Computed values

We ran r2SCAN+D3(BJ)+SOC on a neutral interstitial H atom (Hᵢ) in cubic LaScGa₂ in Fm-3m, #225 (simulation box of 32 atoms) and found that its electronic density of states near the Fermi level (within about 0.4 eV) is 0.487 states/eV per atom.

We ran DFT-HSE06 on a Ni atom occupying a Co lattice site (Ni_Co) in L21 Co₂FeSi (1/16 substitution) and found that its electronic density of states near the Fermi level (within about 0.4 eV) is 0.114 states/eV per atom, its near-EF spin polarization is 95.54 %, its total magnetic moment per cell is 49 Bohr magnetons and its highest spin moment of any atom is 3.359 Bohr magnetons.

We ran DFT-PBEsol on triclinic Mg₂Sc₃Ag₃ in P-1, #2 (remark: doubtful: it relaxed to a cell whose proportions differ from the given one's by over 8%) and found that its electronic density of states near the Fermi level (within about 0.4 eV) is 0.888 states/eV per atom.

We ran r2SCAN+SOC on a neutral Cu monovacancy (V_Cu) in cubic TiAgCu₄ in F-43m, #216 (simulation box of 24 atoms) and found that its electronic density of states near the Fermi level (within about 0.4 eV) is 0.573 states/eV per atom.

When a neutral C monovacancy (V_C) (next to 3 Hf and 3 Nb) in triclinic Hf₂Nb₂C₃ in P-1, #2 (simulation box of 35 atoms) is calculated with DFT-HSE06, the electronic density of states near the Fermi level (within about 0.4 eV) is 0.286 states/eV per atom.

When a Ti atom occupying a vanadium lattice site (Ti_V) in tetragonal VAgGa in P4/nmm, #129 (1/8 substitution) is calculated with HSEsol, the electronic density of states near the Fermi level (within about 0.4 eV) is 0.312 states/eV per atom.

We ran TASK on an Al atom occupying a Zn lattice site (Al_Zn) in trigonal BaMgZn₂Ga₂ in P-3m1, #164 (1/18 substitution) and found that its electronic density of states near the Fermi level (within about 0.4 eV) is 0.373 states/eV per atom.

We ran HSE12s+SOC on a Sn atom occupying a Si lattice site (Sn_Si) (next to 1 Mo, 5 Si, 2 V and 2 W) in monoclinic V₂WMoSi₈ in P2/m, #10 (1/16 substitution) and found that its electronic density of states near the Fermi level (within about 0.4 eV) is 0.278 states/eV per atom.

We ran DFT-HSE06 on a Cd atom occupying an Ag lattice site (Cd_Ag) (4-fold site) in tetragonal Ba₂Ag₃GaSn₄ in P-4m2, #115 (1/12 substitution) and found that its electronic density of states near the Fermi level (within about 0.4 eV) is 0.325 states/eV per atom.

We ran DFT (LDA) on monoclinic Y₄GaAsS₂ in P2/m, #10 and found that its electronic density of states near the Fermi level (within about 0.4 eV) is 0.347 states/eV per atom.

When Co11Si5 in Pm-3m is calculated with DFT-PBEsol, the electronic density of states near the Fermi level (within about 0.4 eV) is 1.127 states/eV per atom, the near-EF spin polarization is -58.03 %, the highest spin moment of any atom is 1.307 Bohr magnetons, the magnetocrystalline anisotropy per atom (positive favours an easy axis over an easy plane) is 0.000 meV per atom, the MAE density (easy axis if positive) is 0.000 MJ/m³ and the atomic orbital magnetic moment (most magnetic element) is 0.055 Bohr magnetons.

When hcp Ag in P63/mmc is calculated with GAM, the electronic density of states near the Fermi level (within about 0.4 eV) is 0.272 states/eV per atom.

When orthorhombic CaFeRuSiP in Imm2, #44 is calculated with DFT (LDA), the electronic density of states near the Fermi level (within about 0.4 eV) is 0.648 states/eV per atom.

We ran DFT-PBEsol on tetragonal TiAgCuAl₉ in P4mm, #99 and found that its electronic density of states near the Fermi level (within about 0.4 eV) is 0.426 states/eV per atom.

We ran DFT-r2SCAN on a Mn atom occupying a Cu lattice site (Mn_Cu) in monoclinic Hf₃Cu₂Al₇ in C2/m, #12 (1/6 substitution) and found that its electronic density of states near the Fermi level (within about 0.4 eV) is 0.319 states/eV per atom.

When a neutral Rh-on-Mg antisite in MgRh4Zn3 in R-3m (32-atom cell) is calculated with SOGGA11, the electronic density of states near the Fermi level (within about 0.4 eV) is 0.837 states/eV per atom.